Within r2SCAN on HSE06 geometries, the complex formed by antisite oxygen on the nitrogen sublattice and silicon-site aluminum in Si2N2O (space group Cmc2_1) (charge -1, spin 1/2, about C1 symmetry, nucleus: N with 3 Si at 1.72 to 1.75 Å, 1.75 Å from the atom with the most spin) (remark: this charge is never the stable one) is found to have a CQ(¹⁴N) of -2.12 MHz and a spin-up minus spin-down electron count in the atom's Voronoi cell of 0.061 electrons.
Within r2SCAN on HSE06 geometries, the complex formed by a nitrogen vacancy and aluminum-site boron in AlN (charge +2, spin 1/2, about Cs symmetry, nucleus: N with 4 Al at 1.85 to 1.92 Å, 1.85 Å from the atom with the most spin, mean of 2 alike) is found to have a CQ(¹⁴N) of 0.56 MHz and a spin-up minus spin-down electron count in the atom's Voronoi cell of 0.030 electrons.
Within r2SCAN on HSE06 geometries, the complex formed by a native gallium interstitial and gallium-site boron in GaN (charge 0, spin 1/2, about Cs symmetry, nucleus: N with 4 Ga at 1.94 to 1.95 Å, 3.74 Å from the atom with the most spin, mean of 2 alike) is found to have a CQ(¹⁴N) of 0.46 MHz and a spin-up minus spin-down electron count in the atom's Voronoi cell of 0.029 electrons.
Within DD-PBE0 on HSE06 geometries, the complex formed by boron-site magnesium and nitrogen-site carbon in BN (space group F-43m) (charge -1, spin 1/2, about C3v symmetry, nucleus: N with 4 B at 1.55 to 1.58 Å, 2.6 Å from the atom with the most spin, mean of 6 alike) (remark: the sign means little, as η is near 1) is found to have a CQ(¹⁴N) of 0.19 MHz.